Calculated properties

According to r²SCAN, Ta2Ru [P-3m1] has an a of 4.525 Å and a c-axis lattice parameter of 5.518 Å.
At the r²SCAN level, a lanthanum substitutional on hafnium in Hf2S [P6_3/mmc] (1 of 16 replaced) shows an a of 3.413 Å, a c-axis lattice parameter of 11.92 Å, a mean dopant-site bond length (CN = 3) of 2.818 Å and a change in average atomic volume of 3.417 %.
At the r²SCAN level, a vanadium substitutional on niobium in NbO5Ta [C2/m] (1 of 4 replaced) shows an a of 13.54 Å, a b-axis length of 7.626 Å, a c-axis lattice parameter of 3.835 Å, a mean dopant-site bond length (CN = 6) of 1.938 Å and a change in average atomic volume of -1.972 %.
According to r²SCAN, GeMn2Ta [Fm-3m] has an a of 6.141 Å, a D_calc of 10.42 g/cm^3, an average nearest-neighbour interatomic distance of 2.659 Å and a separation of the closest pair of atoms of 2.659 Å.
At the r²SCAN level, a strontium substitutional on lanthanum in CaLa2Pd3 [P4/mmm] (1 of 8 replaced) shows an a of 3.611 Å, a c-axis lattice parameter of 10.94 Å, a mean dopant-site bond length (CN = 14) of 3.412 Å and a change in average atomic volume of 0.035 %.
At the r²SCAN level, a sodium substitutional on mercury in AgCuGeHgTe4 [I-4] (1 of 5 replaced) shows an a of 6.363 Å, a c-axis lattice parameter of 12.05 Å, a mean dopant-site bond length (CN = 4) of 2.997 Å and a change in average atomic volume of 0.195 %.
At the r²SCAN level, a mercury substitutional on palladium in A15 PdTi3 (1 of 8 replaced) shows an a of 5.057 Å, a mean dopant-site bond length (CN = 12) of 2.872 Å and a change in average atomic volume of 0.958 %.
At the r²SCAN level, Cu substituting for Zn (site 1 of 5) in HgZn5Se6 [P1] (1 in 20) shows an a of 4.027 Å, a b-axis length of 6.664 Å, a c-axis lattice parameter of 10.76 Å, a mean dopant-site bond length (CN = 4) of 2.420 Å and a change in average atomic volume of -0.554 %.
According to r²SCAN, B4Y [P4/mbm] has an a of 7.103 Å and a c-axis lattice parameter of 4.018 Å. When B4Y (P4/mbm) is measured, a = 7.12, c = 4.04 Å (UB4 type).
At the GGA-PBEsol level, a (10-10) film of ScAuSn (about 8 Å thick (on the ordered crystal's own axes)) shows an a of 4.526 Å, a b-axis length of 7.057 Å, an average nearest-neighbour interatomic distance of 2.756 Å and a distance between the outermost atomic planes of 6.779 Å.
At the r²SCAN level, Cr substituting for Nb in ferroelectric LiNbO3 [R3c] (1 in 8) shows an a of 5.110 Å, a c-axis lattice parameter of 13.82 Å, a mean dopant-site bond length (CN = 6) of 1.930 Å and a change in average atomic volume of -1.281 %.
At the r²SCAN level, PtSn3Sr3 [P-1] shows an a of 4.820 Å, a b-axis length of 6.388 Å and a c-axis lattice parameter of 15.10 Å.
At the r²SCAN level, a fluorine substitutional on oxygen (site 4 of 5) in BaO7SrTa2 [Immm] (1 of 28 replaced) shows an a of 4.023 Å, a b-axis length of 7.844 Å, a c-axis lattice parameter of 20.23 Å, a mean dopant-site bond length (CN = 2) of 2.120 Å and a change in average atomic volume of 0.483 %.
According to r²SCAN, Ca3InPt8 [R3m] has an a of 5.391 Å and a c-axis lattice parameter of 26.40 Å.
According to GGA-PBEsol, FeMnS3 [P2_1/m] has an a of 5.684 Å, a b-axis length of 3.234 Å, a c-axis lattice parameter of 7.859 Å, a D_calc of 4.859 g/cm^3, an average nearest-neighbour interatomic distance of 2.230 Å and a β (conventional cell) of 101.6 °.
According to r²SCAN, IPSrZr [R3m] has an a of 4.102 Å, a c-axis lattice parameter of 22.75 Å, a D_calc of 5.061 g/cm^3, an average nearest-neighbour interatomic distance of 2.847 Å and a separation of the closest pair of atoms of 2.596 Å.
According to r²SCAN, Ta2NbO6 [P42/mnm] has an a of 4.945 Å and a c-axis lattice parameter of 8.693 Å.
At the r²SCAN level, a two-dimensional crystal of Ni2S3Se shows an a of 6.706 Å and a distance between the outermost atomic planes of 2.721 Å.
According to r²SCAN, AgAlSiS4 [I-4] has an a of 5.719 Å and a c-axis lattice parameter of 9.433 Å.
At the r²SCAN level, a calcium substitutional on magnesium (next to 1 Al, 3 Mg and 12 Zn) in AlMg3Zn8 [R3m] (8.33% Ca substitution) shows an a of 5.163 Å, a c-axis lattice parameter of 25.03 Å, a mean dopant-site bond length (CN = 16) of 3.112 Å and a change in average atomic volume of 1.384 %.
According to r²SCAN, a sulfur substitutional on selenium (4-fold site) in AgRbSe3 [C2/c] (1 of 18 replaced) has an a of 6.559 Å, a b-axis length of 12.27 Å, a c-axis lattice parameter of 7.864 Å, a mean dopant-site bond length (CN = 2) of 2.269 Å and a change in average atomic volume of -0.372 %.
At the r²SCAN level, a copper substitutional on zinc in PSb3Sn2Zn2 [C2] (1 of 8 replaced) shows an a of 13.71 Å, a b-axis length of 6.125 Å, a c-axis lattice parameter of 6.103 Å, a mean dopant-site bond length (CN = 4) of 2.483 Å and a change in average atomic volume of -1.009 %.
According to r²SCAN, a silver substitutional on cobalt (next to 8 Fe and 4 Pt) in Co3Fe6Ni3Pt4 [Cmmm] (1 of 6 replaced) has an a of 7.429 Å, a b-axis length of 7.349 Å, a c-axis lattice parameter of 7.455 Å, a mean dopant-site bond length (CN = 12) of 2.714 Å and a change in average atomic volume of 1.427 %.
At the r²SCAN level, a sulfur substitutional on oxygen (site 3 of 3) in BaMnO3 [R3m] (1 of 18 replaced) shows an a of 5.739 Å, a c-axis lattice parameter of 21.20 Å, a mean dopant-site bond length (CN = 2) of 2.300 Å and a change in average atomic volume of 3.925 %.
According to r²SCAN, Ge2PdRhSr [I-4m2] has an a of 4.266 Å and a c-axis lattice parameter of 10.67 Å.
According to r²SCAN, Ca4ClIN2 [R-3m] has an a of 3.731 Å and a c-axis lattice parameter of 41.48 Å.
According to r²SCAN, a platinum substitutional on iridium (11-fold site) in In2Ir3Zr2 [R-3m] (8.33% Pt substitution) has an a of 4.609 Å, a c-axis lattice parameter of 21.88 Å, a mean dopant-site bond length (CN = 11) of 2.916 Å and a change in average atomic volume of 0.423 %.
At the r²SCAN level, BeCu2SiTe4 [I-42m] shows an a of 5.815 Å and a c-axis lattice parameter of 11.88 Å.
According to r²SCAN, AgBO2 [I-42d] has an a of 4.671 Å and a c-axis lattice parameter of 6.761 Å.
According to r2SCAN+D3(BJ), S8SnTaV2 [P2/m] has an a of 6.056 Å, a b-axis length of 3.426 Å and a c-axis lattice parameter of 11.50 Å.
At the HSE level, Ca4O5Zn [I4] shows an a of 7.390 Å, a c-axis lattice parameter of 4.784 Å, a D_calc of 3.886 g/cm^3, an average nearest-neighbour interatomic distance of 2.241 Å and a separation of the closest pair of atoms of 2.050 Å.
At the r²SCAN level, a sulfur substitutional on nitrogen in δ′-NTi2 [I4_1/amd] (1 of 10 replaced) shows an a of 4.185 Å, a c-axis lattice parameter of 8.913 Å, a mean dopant-site bond length (CN = 6) of 2.248 Å and a change in average atomic volume of 3.462 %.